Calculated properties

Crystal, Space group, Case, Method, Remark, Result
"Ge:ZrO₂, monoclinic P21/c, with Ge on 6.25% of cation sites and uncompensated V_O on 1.56% of O sites", -, "zero external stress, random alloy modelled by one Zr₃₀Ge₂O₆₃ SQS", r2SCAN, not checked against measurements, total energy difference with respect to the polar Pca2_1 polymorph -44.3 meV per formula unit
diamond cubic Si, "Fd3̄m, #227", "Pt–C complex (Pt_Si–Cᵢ), charge -1, spin 1/2, about Cs symmetry, nucleus: Si with 4 Si at 2.30 to 2.36 Å, 3.36 Å from the atom with the most spin, mean of 2 alike", HSE06, the isotropic part lacks core polarization, smallest-magnitude principal value of the ²⁹Si hyperfine tensor -21.6 MHz; ²⁹Si hyperfine parameter A_2 (principal values ordered by magnitude) -22.1 MHz; largest-magnitude principal value of the ²⁹Si hyperfine tensor -32.3 MHz
CH₂CO* → CH₂* + CO* on Si-terminated CoSi₂(111), -, -, optB88-vdW//rev-vdW-DF2, the same calculation in rev-vdW-DF2 missed its lab check, activation energy from the adsorbed reactant 1.06 eV; transition-state energy referenced to the vapor-phase reactant -0.58 eV
"CF2 adsorbed on aminated monoclinic HfO2(001), with 3.8 bridging NH2 and 3.8 bridging OH per nm²", -, "coverage 0.95 per nm², reacted: CHF2 (with H from the surface, on N)", HSE06-D3//r²SCAN+rVV10, "not checked against measurements; the surface is metastable, as it has a lower form; other products may be lower", adsorption energy of the reacted state relative to the gas-phase molecule (negative if exothermic) -2.90 eV
ZnInGaO₄, "R3m, #160", "vacant In lattice site, ordered cell, defect charge -3, defect density 1e20 cm⁻³, scattering by free carriers not included", HSE06 (partly with r²SCAN force constants) + T-matrix and Boltzmann transport, "the same calculation in r2SCAN missed its lab check on dopants that give free carriers; the defect's scattering is probably a little low; the real, disordered material conducts heat much less well; a lower structure may have been missed; this charge state may not be the stable one", defect contribution to the mean phonon scattering rate at 0.5 THz 0.16 ns⁻¹; defect contribution to the mean phonon scattering rate at 1 THz 2.3 ns⁻¹; defect contribution to the mean phonon scattering rate at 1.5 THz 10 ns⁻¹; defect contribution to the mean phonon scattering rate at 2 THz 27 ns⁻¹; defect contribution to the mean phonon scattering rate at 3 THz 100 ns⁻¹; defect contribution to the mean phonon scattering rate at 4 THz 120 ns⁻¹
PH₃ adsorbate on the (0001) surface of α-quartz SiO₂ with a geminal silanol coverage of 9.7 per nm², -, "intact molecule, surface coverage 0.70 nm^-2", rev-vdW-DF2//r²SCAN+rVV10, the same calculation in r2SCAN+rVV10 missed its lab check, E_ad (negative values indicate attraction to the surface) -0.20 eV
isolated neutral Co–Se atom pair, -, "lowest electronic state found, classical scattering, repulsive part of the potential, vs. center-of-mass energy", scalar-relativistic CCSD(T), "not checked against measurements; less sure, as one determinant describes the pair poorly", transport cross-section σ_tr at E = 100 eV 3.62 Å²
borophosphosilicate glass with three B and two P to 14 Si (modelled as Si28B6P4O75), -, "reaction Si-O + HF → Si-F + H-O of one molecule with one Si-O bond, at one 1.6 Å bond picked for a low transition state, with the attacked Si bonded to 4 O, and the leaving O to 2 Si at an angle of 138° to the bond", PBE0-D3(BJ) on r²SCAN+rVV10 geometries, not checked against measurements; the glass is a bond-switching model, energy of the unreacted molecule adjacent to the bond vs. the isolated molecule and guest-free glass -0.26 eV
RhPb₂, "I4/mcm, #140", r²SCAN geometry, r²SCAN + spin-orbit coupling + Boltzmann transport with a constant relaxation time, the same calculation in r2SCAN missed its lab check on Hall coefficients for a constant mean free path; the mean Hall coefficient's sign depends on the scattering that is assumed, initial slope dρ_H/dB of the ordinary Hall resistivity for B ∥ a at 295 K (negative if electron-like) 7.62 ×10⁻¹⁰ m³/C; low-field ordinary Hall coefficient R_H at 295 K for B ∥ c -0.376 ×10⁻¹⁰ m³/C; orientationally averaged weak-field ordinary Hall coefficient at 295 K 4.96 ×10⁻¹⁰ m³/C
O dangling bond (backed by one Si) with added H near the interface of SiO2 on Si(001) (model 3), -, "5.4 Å deep in a-SiO₂, measured from interface 1", HSE06, one site in one model; shallow levels aren't counted; a lower structure may be missing, thermodynamically stable charge state across the entire band gap of Si 0.00 e
the reaction cyclo[C(C(C)(CH2))CHCHC(CH2)CHCH]* + O* → cyclo[C(C(C)(CH))CHCHC(CH2)CHCH]* + OH* on Ru(0001), -, -, harmonic transition-state theory on optB88-vdW//rev-vdW-DF2, the same calculation in rev-vdW-DF2 missed its lab check on barriers, "log10(k_f/s⁻¹) at 200 °C, per site at unit coverages -4.5; log10(k_f/s⁻¹) at 300 °C, per site at unit coverages -1.4; log10(k_f/s⁻¹) at 400 °C, per site at unit coverages 0.8; log10(k_rev/s⁻¹) at 300 °C, per site at unit coverages 6.3"
Al(CH₃)₂(ads) → Al(CH₃)(ads) + CH₃(ads) on Rh(111), -, -, rev-vdW-DF2, this method puts whole depositions too far uphill, "reaction energy relative to isolated adsorbed species, without coadsorbate interactions -0.23 eV"
clean Cu(111) surface, -, "reaction HfCp2Cl2 → C10H9Cl2Hf* + H* (by C-H scission; HfCp2Cl2 = dichlorobis(cyclopentadienyl)hafnium), supercell area of 0.88 nm²", RPBE//r²SCAN+rVV10, r2SCAN+rVV10 missed its lab check on barriers, ΔE‡ (from the adsorbed state) 2.51 eV; ΔE_TS (vs. separated reactants) 2.92 eV
(CH₃)₃CNH* dissociation to (CH₃)₃CN* + H* at the (111) surface of molybdenum, -, -, rev-vdW-DF2, not checked against measurements, "reaction energy relative to isolated adsorbed species, without coadsorbate interactions -0.16 eV"
O vacancy in the vicinity of the a-In₃GaZn₂O₈/a-HfO₂ interface, -, "a-In₃GaZn₂O₈ side, 3.9 Å from interface 2, site with 4 In nearest neighbors", TASK, one site in one model; one charge is only metastable; the glass itself may hold the carrier; the defect moves or rebonds away from this site; not converged with the cell's size; a lower structure may be missing; the same calculation in HSE06 missed its lab check, (+2/0) charge transition level above the a-In₃GaZn₂O₈ VBM 2.24 eV
rearranged model of amorphous Al₂O₃ with OH termination in which chlorine replaces 0.9 OH groups per square nanometer, -, "reaction OH(surface) + 1/2 Cl2(g) → Cl(surface) + 1/2 O2(g) + 1/2 H2(g), cell area 1.11 nm²", r²SCAN+rVV10, not checked against measurements; one patch of a glass that a learned potential made, average ΔE of reaction over the coverage range from zero to the present coverage 1.14 eV